monoclinic ordered Ga0.75Al0.25As0.875Sb0.125 (Cm) | GGA-PBEsol | electron effective mass: 0.05 m_0
orthorhombic Ca1 Ge1 Pd1 Zn2 (Imm2) | r2SCAN meta-GGA | unit-cell parameter a: 4.182 Å | lattice parameter b: 4.253 Å | lattice constant c: 10.47 Å | D_calc: 6.238 g/cm^3 | average distance from each atom to its closest neighbor: 2.635 Å | separation of the closest pair of atoms: 2.468 Å
tetragonal Ag1 Ti1 Zr1 (P4/nmm), (001) surface, 9.3 Å film | TM (remark: doubtful: it includes the strain energy of another functional's geometry) | γ_surf: 1.70 J m-2
CsH2N (P21/m) | r2SCAN meta-GGA | heat of formation: -0.42 eV per atom; vs measured: CsH2N (tetragonal, P4/nmm): formation enthalpy -119 kJ/mol
hexagonal Ga3 Ge2 Mg3 Pt1 (P-62m) | GGA-PBEsol | mean density of states in a window of roughly ±0.4 eV centred on EF: 0.216 states/eV per atom
tetragonal La1 Pt2 Zn2 (I4/mmm), (100) surface, 4.0 Å film | r2SCAN+SOC | electron work function: 3.73 eV
hexagonal C2 Hf4 In1 Zn1 (P-6m2), neutral point defect Va_Hf (site 2 of 2), 32-atom cell | r2SCAN meta-GGA | average displacement of first-nearest-neighbor atoms away from the defect site: 0.107 Å | largest displacement magnitude among host-lattice atoms: 0.341 Å
tetragonal La2 Mg1 O1 Y1 (P4/mmm), point defect S_O, 1 in 6 | BEEF-vdW | mean density of states in a window of roughly ±0.4 eV centred on EF: 0.949 states/eV per atom
monoclinic C2 O1 Ti4 (C2/m) | r2SCAN+D3(BJ) | mean density of states in a window of roughly ±0.2 eV centred on EF: 0.381 states/eV per atom
MgPt4Zn2Ge (P4/mmm) | GGA-PBEsol | mean density of states in a window of roughly ±0.4 eV centred on EF: 0.281 states/eV per atom | GH: 67.77 GPa | VRH Young's modulus: 180.9 GPa | elastic stiffness c11: 256.4 GPa | elastic stiffness c12: 151.1 GPa | elastic stiffness c13: 147.0 GPa
Ba2CuO2ClBr (Fmm2) | r2SCAN meta-GGA | unit-cell parameter a: 5.809 Å | lattice parameter b: 5.811 Å | lattice constant c: 17.50 Å | D_calc: 5.461 g/cm^3 | average distance from each atom to its closest neighbor: 2.563 Å | mean bond length at the Cl site for 5-fold coordination: 3.106 Å
W3VS5Se3 (P3m1), neutral Se vacancy (site 3 of 3), 36-atom cell | HISS | net magnetic moment of the simulation cell (spin only): 3.046 Bohr magnetons | largest on-site spin moment: 1.199 Bohr magnetons
hexagonal Ga1 Pd1 U1 (P-62m), (10-10) surface, 17.6 Å film | GGA-PBEsol | γ_surf: 1.81 J m-2
D022 VPt3 (I4/mmm), Cu substituting for Pt (site 2 of 2), 1 in 24 | r2SCAN meta-GGA | mean density of states in a window of roughly ±0.4 eV centred on EF: 0.807 states/eV per atom | spin polarization near the Fermi level: 37.46 % | net magnetic moment of the simulation cell (spin only): 8.319 Bohr magnetons | largest on-site spin moment: 1.385 Bohr magnetons
monoclinic Cd3 Hg2 O6 Zn1 (Cm) | MACE-MPA-0 (machine-learned potential) (remark: doubtful: the cell and its end members may not have kept one structure) | Cd2HgO3–Zn2HgO3 mixing energy (R-3m endmembers as reference): 16.48 meV atom⁻¹
tetragonal Hf2 Mo1 Si2 (P4/mbm) | PET-MAD-S 1.6 (machine-learned potential) | heat of formation: -0.84 eV per atom